Computed values

Y2CuGe4O12 (P-1) | r2SCAN+U | avg. Bader charge (Y): 2.31 e | avg. Bader charge (Cu): 1.29 e | avg. Bader charge (Ge): 2.49 e | avg. Bader charge (O): -1.32 e
MgNi4Al3 (R-3m) | r²SCAN | absorptive part of the interband relative permittivity at 3 eV: 9.7 | absorptive part of the interband relative permittivity at 5 eV: 7.9
Cs3Pb2(CO3)3I (C2/m) | r2SCAN + SOC | spin splitting of the valence band: 0.00 meV | linear-in-k valence-band spin-splitting parameter: 0.00 eV Å | conduction-band spin splitting: 0.00 meV | conduction-band spin-splitting coefficient α: 0.00 eV Å
La6RuBr10 (P-1) | r2SCAN+rVV10 | EFG tensor eigenvalue V_zz for Ru: 33.9 ×10²¹ V/m² | Ru quadrupolar asymmetry parameter η_Q: 0.07 | abs(C_Q) for Ru: 377 MHz | highest Ru NQR frequency: 113 MHz
Y5Ir2Ag2 (Cmce) | r²SCAN | absorptive part of the interband relative permittivity at 0.5 eV: 66 | absorptive part of the interband relative permittivity at 0.75 eV: 45 | absorptive part of the interband relative permittivity at 1 eV: 34 | absorptive part of the interband relative permittivity at 1.25 eV: 26 | absorptive part of the interband relative permittivity at 1.5 eV: 24 | absorptive part of the interband relative permittivity at 2 eV: 17
NaAg2YBr6 (R3) | r2SCAN+rVV10 | hole effective mass m_h* in the (001) plane: 1.9 m_e | hole effective mass along [001]: 1.1 m_e
Rb4IrO4 (C2/m) | r2SCAN shifted to the HSE06 gap | long-wavelength index of refraction: 1.86 | high-frequency dielectric constant: 3.48 | real refractive index (589 nm): 1.95 | static electronic birefringence: 0.255 | birefringence value (Δn) at λ = 589 nm: 0.321 | direct absorption edge (α = 1 μm⁻¹): 2.42 eV
Pd3Ge (Cmcm) | r²SCAN | absorptive part of the interband relative permittivity at 3 eV: 9.2 | absorptive part of the interband relative permittivity at 5 eV: 6.0
La3Co3Au (P21/m) | r²SCAN | Bader volume averaged over La sites: 27.0 Å³ | Bader volume averaged over Co sites: 16.7 Å³ | Bader volume averaged over Au sites: 37.1 Å³
YTi6Sn4 (R-3m) | r²SCAN | d ln M/d ln V: 1.26 | bulk modulus: 100 GPa
NaPu2Br6 (R3) | r2SCAN+rVV10 shifted to the HSE06 gap | calculated onset–gap separation (E_onset − E_gap): 0.00 eV | direct absorption edge (α = 10 μm⁻¹): 0.98 eV | direct absorption coefficient at 589 nm: 2.0 per μm | ideal solar cell efficiency η (thickness L = 0.5 μm, direct absorption): 24.0 %
FePd5S (P4/mmm) | r²SCAN | formation energy: -0.20 eV/atom